DFT results

| crystal | space group | case | functional | remark | result |
|---|---|---|---|---|---|
| W (wolfram) | Pm3̄n | helium at an interstitial site, additional low-lying site, He in 4-fold W coordination, offset by 1.79 Å from the nearest unrelaxed W position | DFT (r2SCAN) | - | Bader charge of He -0.19 e; Bader volume of He 3.3 Å³ |
| the aqueous cleavage of the In-O bond of In(OH)2(H2O)-OZn(OH)(H2O)2 (a cluster model of an oxide of In, Ga, Zn or Sn, such as IGZO or ITO) by acid hydrolysis with H3O⁺ | - | 3 further explicit waters, etchant at 1 mol/L, hydrolysis | ωB97M-V/SMD//B3LYP-D4 | this method missed its lab check; the metal has fewer neighbors than in many solids, so may react far more easily than its film; the metal may hold too few waters; ωB97M-V's barriers on metals are below measured ones; forms with a further bridge, which can be much lower, were left out | Gibbs energy barrier at 25 °C (largest rise from the reactants or any minimum reached first) 38.8 kJ/mol; log10 of the Eyring rate per bond in s⁻¹ (25 °C, 1 mol/L of etchant) 6.0 |
| wurtzite ZnO | P63mc | Na on Zn's site next to Na on Zn's site, charge -1, spin 1/2, about Cs symmetry, nucleus: Zn with 4 O at 1.94 to 1.98 Å, 1.98 Å from the atom with the most spin, mean of 2 alike | PBEsol on HSE06 geometries | another electronic state than HSE06's; the isotropic part lacks core polarization | isotropic ⁶⁷Zn hyperfine coupling a -12.9 MHz; axial ⁶⁷Zn hyperfine coupling b (A∥ = a + 2b) -1.95 MHz |
| cleavage of the Si-N bond in Si(NH₂)F₂-NHSiH₃ (Si3N4 cluster model) by aqueous F⁻ in the presence of NH₄⁺ | - | microsolvated by 3 additional H2O, c(preassociated etchant) = 1 mol/L, competing associative path, not the lowest path found | LC-ωPBE-D3(BJ)/SMD//B3LYP-D4 | this method missed its lab check; the vibrations don't confirm a saddle; ωB97M-V's Si-N barriers are far below those from measured etch rates | Gibbs energy barrier at 25 °C (largest rise from the reactants or any minimum reached first) 33.3 kJ/mol |